Simulation summary

Compound & Space group & Theory & Cell volume per atom [A^3/atom] \\
\hline
scandium monogermanide & Cmcm, orthorhombic & WC & 19 \\